Simulation summary

## Ta₄NbVN₆ [P6̄, #174], external pressure of 7.5 GPa
LAK results
calculated energy gap: 0.00 eV

## Pd₃Bi₂AlI₂ [I4̄m2, #119]
PBE+D3(BJ) results
calculated energy gap: 0.00 eV

## ordered In₀.₅Al₀.₂₅Ga₀.₂₅As₀.₂₅Sb₀.₇₅ [Amm2, #38], shear strain of +5.4% between the [001] and [010] directions
DFT-PBEsol results
calculated energy gap: 0.00 eV

## InGaO3 [C2/m], on the lattice of InAlO3
DFT-PBE results
calculated energy gap: 1.62 eV
experimental value: unstrained InGaO3 (β-Ga2O3 type, C2/m): band gap 3.3 eV (approximate)

## ordered Hf₀.₂₅Zr₀.₇₅N [C2/m, #12]
DFT-PBEsol results
calculated energy gap: 0.00 eV

## BaCdBiF [P4/nmm, #129], +2% uniaxial deformation along [001]
DFT (LDA) results
calculated energy gap: 0.15 eV

## HfTa₂Nb₄N₇ [Cm, #8], +1% biaxial strain in (001), no Poisson relaxation
DFT-PBE results
calculated energy gap: 0.00 eV

## La₂LuAlO₆ [R3̄, #148]
DFT-PBE results
calculated energy gap: 4.21 eV